Calculated properties

Si2C3 [I-4m2], +2.4% uniaxial strain along [001], other dimensions held / CHGNet 0.3.0 (machine-learned potential) / energy relative to the unstrained cell 4.890 meV/atom / uniaxial stress, positive in tension 7.274 GPa
Ge2STe [Cm], uniaxially strained by -1.5% along [010] / DFT (PBEsol) / energy relative to the unstrained cell 1.390 meV/atom / uniaxial stress, positive in tension -1.252 GPa
cubic BaZrO3, (001) biaxial strain, ε = +4.5% / AM05 / energy relative to the unstrained cell 56.01 meV/atom / mean in-plane stress, positive in tension 12.40 GPa
SnPtS4 [P3m1], uniaxially strained by -1.6% along [11-20] / PBE+D3(BJ) / energy relative to the unstrained cell 2.355 meV/atom / uniaxial stress, positive in tension -2.273 GPa